Crystal  Symmetry  Case  Theory  Result
YNbN2  Pnma  (010) surface, 8.1 Å film  vdW-DF3-opt1  electron work function 3.57 eV
In5GaP3As3  Pm  neutral Ga interstitial, 24-atom cell  HSE06  calculated occupied-unoccupied gap 0.000 eV